Crystal  Symmetry  Case  Theory  Remark  Result
Ga6P2AsSb3  P3m1  on the lattice of Al6P2AsSb3  SevenNet-l3i5 (machine-learned potential)  -  G_VRH 24.12 GPa; E_VRH 61.95 GPa; second-order elastic constant C11 80.96 GPa; second-order elastic constant C12 32.79 GPa; second-order elastic constant C13 28.07 GPa; second-order elastic constant C33 90.79 GPa
CuN2O8Sr2  C2/m  -  optPBE-vdW  -  computed band-gap energy 0.31 eV
AlFe4Hf5  P4/mmm  -  r²SCAN  doubtful; without LO-TO splitting  highest-frequency Γ mode without LO–TO splitting 286 cm⁻¹
O6PtSnSr2  Fm-3m  -  PBEsol  -  average volume per atom 12.8 Å3/atom